Calculated properties

Task: estimate the r²SCAN result for AcRhGe3 (space group Pm-3n).
Answer: net magnetic moment 0.00 μB per atom

Q: What does r²SCAN give for ZrRu$_2$Si$_2$ (zirconium ruthenium silicide) (space group I4/mmm, no. 139)?
A: The net magnetic moment is 0.00 μB per atom.

Q: What does r2SCAN+U give for Tl$_2$Cr$_3$O$_{12}$ (thallium chromium oxide) (space group R$\bar{3}$, no. 148)?
A: The net magnetic moment is 0.00 μB per atom.

Task: estimate the r²SCAN result for MgSc$_4$Al$_6$O$_{16}$ (magnesium scandium aluminum oxide) (space group C2/m, no. 12).
Answer: net magnetic moment 0.00 μB per atom

Task: estimate the r²SCAN result for LaGa6 (space group Cmcm).
Answer: net magnetic moment 0.00 μB per atom

Q: What does r²SCAN give for Ni$_5$InS$_2$ (nickel indium sulfide) (space group I4/mmm, no. 139) (remark: the magnetic order is undecided)?
A: The net magnetic moment is 0.00 μB per atom.

Q: What does r²SCAN give for PbMg$_{16}$Hf$_{15}$N$_{32}$ (lead magnesium hafnium nitride) (space group P$\bar{4}$m2, no. 115)?
A: The net magnetic moment is 0.00 μB per atom.

Q: What does r²SCAN give for Ti3Au2C2Sb (space group R3m)?
A: The net magnetic moment is 0.00 μB per atom.

Q: What does r²SCAN give for Pt$_{14}$IrMoS$_{16}$ (platinum iridium molybdenum sulfide) (space group Cm, no. 8)?
A: The net magnetic moment is 0.00 μB per atom.

Q: What does HSE give for Ag8GeS6 (space group Pna21)?
A: The net magnetic moment is 0.00 μB per atom.

Q: What does r²SCAN give for ScHf$_2$Ti$_6$N$_9$ (scandium hafnium titanium nitride) (space group P$\bar{3}$1m, no. 162)?
A: The net magnetic moment is 0.00 μB per atom.

Task: estimate the r2SCAN+rVV10 result for Ti15S28 (space group P312).
Answer: net magnetic moment 0.00 μB per atom

Task: estimate the r2SCAN+rVV10 result for the K-Ni-Cu-Sn compound K$_2$Ni$_4$CuSn$_3$ (space group I4/mmm, no. 139).
Answer: net magnetic moment 0.00 μB per atom

Q: What does r2SCANh give for KMg7Zn15GaN16 (space group P3m1)?
A: The net magnetic moment is 0.00 μB per atom.

Task: estimate the r²SCAN result for Li$_5$Ta$_6$Se$_{12}$ (lithium tantalum selenide) (space group Cm, no. 8) (remark: the magnetic order is undecided).
Answer: net magnetic moment 0.04 μB per atom

Q: What does r²SCAN give for BaHg$_3$ZnTe$_5$ (barium mercury zinc telluride) (space group P2$_1$3, no. 198)?
A: The net magnetic moment is 0.00 μB per atom.